First-principles data

According to HSE06 hybrid DFT, RbAgO (I4/mmm) has a theoretical Eg of 2.9 eV.
At the HSE06 hybrid DFT level, RbLaTe4 (P4/nbm) shows a theoretical min. direct gap of 1.81 eV.
At the r²SCAN+rVV10 level, cubic CsPaS3 (Pm-3m, no. 221) shows a calculated density of 5.23 g/cm3, a formation energy ΔEcp relative to the most competing phases of -66 meV per atom and a cohesive energy (E_coh) of 5.22 eV per atom.
According to HSE06+D3, trigonal magnesium iodate (P-3, no. 147) has a total magnetic moment per atom of 0.0 μ_B/atom.